Compound	Case	Theory	Remark	Result
α-cristobalite SiO$_2$(101) slab terminated with OCH$_3$ at 4.9 groups/nm²	surface cell area 1.63 nm²	r2SCAN+rVV10	-	highest occupied level of the slab relative to vacuum -6.72 eV; lowest unoccupied eigenvalue of the slab, aligned to the vacuum level -0.47 eV
unmodified ruthenium (0001)	ordered monolayer of the carboxylic acid C7H6O2 (R-COOH → RCOO* + ½ H2, R = phenyl), Γ = 3.97 molecules nm⁻², 2/cell	rev-vdW-DF2	this kind of calculation missed its lab check; such changes were mostly too negative	ΔΦ -1.66 eV